Calculated properties

cobalt zinc antimonide (Co2Zn3Sb4) in #12; r2SCAN+rVV10; calculated band gap: 0.0 eV
Cd3InCr8AsSe3S12 in #1; HSE; calculated minimum direct band gap: 1.42 eV
lanthanum magnesium germanide (La2Mg3Ge3) in #10; r²SCAN; net magnetic moment μ: 0.0 Bohr magnetons per atom
Sr3SnOSe4 in Cmc21, no spin; r²SCAN; density: 4.83 g cm⁻³; cohesive energy: 4.32 eV per atom
barium yttrium gold selenide (BaYAuSe3) in #11; the RPA on the volume (on r2SCAN's orbitals); volume in the random-phase approximation: 27.40 Å³ per atom
titanium selenide (TiSe3) in #11, non-spin-polarized; r2SCAN+rVV10; calculated minimum direct band gap: 0.24 eV
magnesium ruthenium antimonide (MgRu3Sb3) in #10; r2SCAN+rVV10; cell volume per atom: 18 Å³ per atom
D8m Cr5Si3, double counting: fixed, bands: pbesol, kelvin: 600; PBEsol+DMFT at 600 K with a fixed double counting, paramagnetic; DMFT-calculated electronic gap of the paramagnet: 0.0 eV; m*/m_band (DMFT): 1.65; linear specific-heat coefficient γ (DMFT, per f.u.): 29.1 mJ/(mol K²); largest persistent on-site moment along one axis in the paramagnetic DMFT solution: 0.64 Bohr magnetons; maximum root-mean-square z component of the instantaneous local moment in DMFT: 2.13 Bohr magnetons; vs lab value: Cr5Si3 (I4/mcm): band gap 0 eV (metallic, no gap)
SrAlO2F in #143; r²SCAN; cell volume per atom: 14 Å³ per atom
magnesium iron nickel boride (Mg3Fe12Ni8B6) in #225; r²SCAN; modulus of rigidity: 80 GPa; E: 209 GPa
Mn4Ir3Ga in I-4m2; r²SCAN; cell volume per atom: 14 Å³ per atom
intermetallic Mn5Cu3 in #123; r²SCAN; K_0: 97 GPa
lanthanum magnesium gallium telluride (LaMgGaTe4) in #62; r²SCAN; ε_∞ (r2SCAN): 7.51
manganese scandium hafnium selenide (MnSc2HfSe6) in #148; r2SCAN+rVV10; enthalpy of formation: -1.6 eV per atom
intermetallic AgGaSn2Bi4 in #139; r2SCAN+rVV10; net magnetic moment μ: 0.0 Bohr magnetons per atom
intermetallic Ti2NbMo in #216; r²SCAN; cell volume per atom: 17 Å³ per atom
copper magnesium vanadium oxide (CuMgV2O6) in #14; r2SCAN+U (remark: the magnetic order is undecided); net magnetic moment μ: 0.1 Bohr magnetons per atom
HfGe4Bi5 in #28, non-spin-polarized; r2SCAN+rVV10; enthalpy of formation: -0.1 eV per atom
barium lead niobium sulfide (Ba5PbNb2S10) in #42; r²SCAN; enthalpy of formation: -1.8 eV per atom
Ta3WMoB5O20 in #109; HSE; cell volume per atom: 9 Å³ per atom
orthorhombic-I ZrO2; GGA-PBEsol; net magnetic moment μ: 0.0 Bohr magnetons per atom
chalcopyrite ZnGeAs2 (101); r²SCAN; γ_surf: 0.8 J m⁻²
copper aluminum oxide (Cu5AlO4) in #52; r²SCAN; net magnetic moment μ: 0.0 Bohr magnetons per atom
BiSi2Se6 in #2; r2SCAN+rVV10; enthalpy of formation: -0.4 eV per atom